Simulation summary

α-cristobalite SiO$_{2}$ (101) with silanol number α$_{OH}$ = 4.9 nm⁻² (single silanols), O atom (in CHFeO2; bonded to C and Fe; accepting an H bond from O; one of 2 alike) of the adsorbed product of the step O-Fe(C5H5)* + HCOOH → O-Fe(O2CH)* + CpH (earlier: FeCp2 binds at O-H and loses Cp as CpH), 0.61 nm⁻² coverage / HSE06 ΔSCF on r2SCAN+rVV10 geometries (remark: its lab check passed, but had no case like this; the product may have lower forms; less sure, as electrons probably drifted into a level that the hole pulls down) / O 1s binding energy (referenced to the vacuum level of the adsorbate-free surface, calibrated to one measured line) 538.02 eV / ΔBE(O 1s) vs. the substrate peak 0.06 eV
hydroxylated monoclinic HfO2(-111), with 2.3 terminal OH, 2.3 bridging OH and 2.3 H2O per nm², reaction O-H* + WF6 → O-WF5* + HF (first ligand exchange), 1.31 nm² cell / transition-state theory on rev-vdW-DF2//r2SCAN+rVV10 (remark: r2SCAN+rVV10 missed its lab check on barriers; a higher saddle may lie on the way; the products lie above the transition state) / log10 of the rate constant (s⁻¹) for reaction from the adsorbed state at 100 °C -0.2 / log10 of the rate constant (s⁻¹) for reaction from the adsorbed state at 200 °C 2.7 / log10 of the rate constant (s⁻¹) for reaction from the adsorbed state at 300 °C 4.5 / log10 of the rate constant (s⁻¹) for reaction from the adsorbed state at 400 °C 5.8